{"formula": "AuAsTe", "sg": "Pca21", "xc": "r2SCAN + SOC", "remark": "The undoped crystal's own electrons and holes change the coefficient by 10 μV/K or more up to 10¹⁸ per cm³ at 600 K and up to 10¹⁹ at 900 K, and the second set's often at heavier doping and lower temperature too. Those values, of which some even have their sign reversed, hang on the gap, and on giving electrons and holes the same relaxation time. r2SCAN usually makes a gap too narrow. HSE06 gives these bands a gap of 0.72 eV", "undoped carriers of each sign (300 K) [per cm³]": 9.7e+14, "undoped carriers of each sign (600 K) [per cm³]": 5e+17, "undoped carriers of each sign (900 K) [per cm³]": 6e+18}
{"formula": "Ca3IrC3N3", "sg": "P6_3/m", "xc": "HSE06 + SOC", "undoped carriers of each sign (900 K) [per cm³]": 5e+16}
{"formula": "HgAg4Ge2S7", "sg": "Cc", "xc": "r2SCAN + SOC", "remark": "The undoped crystal's own electrons and holes change the coefficient by 10 μV/K or more up to 10¹⁹ per cm³ at 900 K, and the second set's often at heavier doping and lower temperature too. Those values, of which some even have their sign reversed, hang on the gap, and on giving electrons and holes the same relaxation time. r2SCAN usually makes a gap too narrow. HSE06 gives these bands a gap of 1.62 eV", "undoped carriers of each sign (600 K) [per cm³]": 6.2e+15, "undoped carriers of each sign (900 K) [per cm³]": 2.5e+17}
{"formula": "Sn2Ni2NbSc", "sg": "R3m", "xc": "HSE06 + SOC", "undoped carriers of each sign (300 K) [per cm³]": 7.4e+14, "undoped carriers of each sign (600 K) [per cm³]": 7.1e+17, "undoped carriers of each sign (900 K) [per cm³]": 9.1e+18}
{"formula": "SnCdCuAgSe4", "sg": "I-4", "xc": "HSE06 + SOC", "undoped carriers of each sign (300 K) [per cm³]": 5.1e+13, "undoped carriers of each sign (600 K) [per cm³]": 4.7e+16, "undoped carriers of each sign (900 K) [per cm³]": 6.6e+17}
{"formula": "PbCuY", "sg": "P6_3mc", "xc": "HSE06 + SOC", "undoped carriers of each sign (300 K) [per cm³]": 4e+20, "undoped carriers of each sign (600 K) [per cm³]": 4.2e+20, "undoped carriers of each sign (900 K) [per cm³]": 4.6e+20}
{"formula": "ScPtBi", "sg": "F-43m", "xc": "HSE06 + SOC", "undoped carriers of each sign (300 K) [per cm³]": 3.4e+18, "undoped carriers of each sign (600 K) [per cm³]": 1.2e+19, "undoped carriers of each sign (900 K) [per cm³]": 2.7e+19}
{"formula": "hexagonal NiSrO3", "sg": "P6_3/mmc", "xc": "r2SCAN+U + SOC", "undoped carriers of each sign (900 K) [per cm³]": 1.4e+16}
{"formula": "Cu2CaF8", "sg": "I422", "xc": "r2SCAN + SOC", "remark": "The undoped crystal's own electrons and holes change the coefficient by 10 μV/K or more up to 10¹⁸ per cm³ at 900 K, and the second set's often at heavier doping and lower temperature too. Those values hang on the gap, and on giving electrons and holes the same relaxation time. r2SCAN usually makes a gap too narrow. HSE06 gives these bands a gap of 3.84 eV; The holes are so heavy that they may hop rather than move in bands, which the calculation assumes", "undoped carriers of each sign (900 K) [per cm³]": 6.8e+16}
{"formula": "LaTiGe3", "sg": "P63/mmc", "xc": "HSE06 + SOC", "undoped carriers of each sign (300 K) [per cm³]": 1.2e+21, "undoped carriers of each sign (600 K) [per cm³]": 1.3e+21, "undoped carriers of each sign (900 K) [per cm³]": 1.4e+21}
{"formula": "BaTeSe", "sg": "Imm2", "xc": "HSE06 + SOC", "undoped carriers of each sign (300 K) [per cm³]": 9.8e+20, "undoped carriers of each sign (600 K) [per cm³]": 9.8e+20, "undoped carriers of each sign (900 K) [per cm³]": 9.8e+20}
{"formula": "Al2GaTe3", "sg": "C2/m", "xc": "r2SCAN + SOC", "undoped carriers of each sign (900 K) [per cm³]": 7.2e+15}
{"formula": "Cu4HfTe4", "sg": "I-42m", "xc": "HSE06 + SOC", "undoped carriers of each sign (900 K) [per cm³]": 1.6e+15}
{"formula": "pyrite-type PbO2", "xc": "HSE06 + SOC", "remark": "Its coefficient falls faster with doping than any band allows, so the sums have failed", "undoped carriers of each sign (300 K) [per cm³]": 1.7e+19, "undoped carriers of each sign (600 K) [per cm³]": 3.7e+19, "undoped carriers of each sign (900 K) [per cm³]": 6.6e+19}
{"formula": "Ti2TeSe6", "sg": "C2/m", "xc": "HSE06 + SOC", "undoped carriers of each sign (300 K) [per cm³]": 1.6e+16, "undoped carriers of each sign (600 K) [per cm³]": 2.2e+18, "undoped carriers of each sign (900 K) [per cm³]": 1.6e+19}
{"formula": "BiNiHo", "sg": "F-43m", "xc": "HSE06", "undoped carriers of each sign (300 K) [per cm³]": 9.8e+16, "undoped carriers of each sign (600 K) [per cm³]": 4.5e+18, "undoped carriers of each sign (900 K) [per cm³]": 2e+19}